DFT results

The recoil ejection of NH2 from the surface of AlN(0001) with NH2 on three in four of the top Al atoms and NH3 on the rest (center-of-mass impulse on NH2 along the outward normal, with its N atom 0.57 Å below the highest atom and 1 N-Al bond to the substrate, cell area 1.00 nm², T = 0 K) was studied in r2SCAN meta-GGA, where its d(N–Al) for the bond to the surface before the kick equals 1.85 Å, its mean d_N-H within the group before the kick equals 1.01 Å, its summed Bader atomic charges of the moiety before the momentum kick equals -0.78 e, its net atomic charge from Bader analysis of the N atom about to be kicked equals -1.58 e and its mean Bader charge on the bonded Al neighbors before the kick equals 2.40 e.